Computed values

compound  space group  system  theory  result  measured
cubic BaB6  Pm-3m, cubic  -  rev-vdW-DF2  formation energy -0.46 eV/atom  formation enthalpy -79.6 kcal/mol (298 K)
monoclinic Na2CdGe2S6  Cc, monoclinic  with r2SCAN cell and atomic positions  DD-RSH-CAM with spin-orbit coupling  computed E_g 4.35 eV  -